Computed values

Q: What does DFT-LDA give for LiLaTe₂ (R3̄m)?
A: The calculated energy gap is 0.82 eV.

Q: What does PET-MAD-S 1.6 (machine-learned potential) give for CaMg2Au2 (I4/mmm)?
A: The C44 is 16.39 GPa, the ν_VRH is 0.369, the vL (polycrystal) is 3.450 km s⁻¹, the polycrystalline transverse sound velocity is 1.574 km s⁻¹ and the Debye temperature (elastic) is 187.5 K.

Task: estimate the HSE06 hybrid DFT result for ordered Cd₀.₂Mg₀.₈O (I4̄m2) (+2.25% [001]/[100] shear strain).
Answer: calculated minimum vertical band gap 3.341 eV

Q: What does MS2 give for BaIrGe₃ (I4mm) (remark: doubtful: it includes the strain energy of another functional's geometry)?
A: The formation energy from the elements is -0.55 eV per atom.